First-principles data

r2SCAN run on bismuth magnesium titanate (Bi2MgTiO6) in R3, (01-12) face finished: surface energy = 0.72 J/m2